4H-carborundum, substitutional Rh on the C site (RhC), 4H, C(k) site, q = +1, free-carrier scattering neglected, directionally averaged | r2SCAN + T-matrix and Boltzmann transport (remark: this method missed its lab check on dopants that give free carriers; the defect's scattering is probably a little low; rough, as it's largely extrapolated to long waves) | κph (T = 300 K, n_def = 1 × 10²¹ cm⁻³): 41.2 W m⁻¹ K⁻¹